Calculated properties

According to HISS, near-interfacial O_i defect in an a-Al2O3/a-SiO2 stack (0.5 Å into the amorphous Al2O3 from interface 2, bonded to 1 O + 1 Si at charge +1, bonded to 1 Al + 1 Si at charge -2) (remark: one site in one model; not converged with the cell's size; the same calculation in HSE06 missed its lab check) has a trap energy E_T − E_V for the +1/0 transition, with respect to the a-Al2O3 valence band of 1.73 eV.